First-principles data

According to rev-vdW-DF2, MoCp(CO)2(NO) adsorbed on Mo(110) precovered with 9.1 CO per nm² (1.75 nm² cell) (remark: an adsorbed state may be short-lived) has a nearest-neighbor distance from adsorbate Mo to surface Mo of 2.81 Å, a shortest interfacial C–Mo bond, adsorbate C to surface Mo of 2.20 Å, a shortest interfacial O–Mo bond, adsorbate O to surface Mo of 2.09 Å, a shortest interfacial N–Mo bond, adsorbate N to surface Mo of 2.10 Å, a maximum Mo-C bond length within the adsorbate of 2.36 Å and a maximum C–C bond distance in the adsorbate of 1.43 Å.
At the rev-vdW-DF2 level, MoBr4 on Mo3Si(110) with Si termination and an H precoverage of 14.8 per nm² (1.35 nm² cell) (remark: the layer rearranges into a higher form than its reference, and a lower one may exist; an adsorbed state may be short-lived) shows a nearest-neighbor distance from adsorbate Mo to surface Mo of 2.36 Å, a shortest interfacial Mo–Si bond, adsorbate Mo to surface Si of 2.52 Å, a shortest interfacial Br–Mo bond, adsorbate Br to surface Mo of 2.77 Å, a shortest interfacial Br–Si bond, adsorbate Br to surface Si of 2.50 Å and a maximum Mo-Br bond length within the adsorbate of 2.68 Å.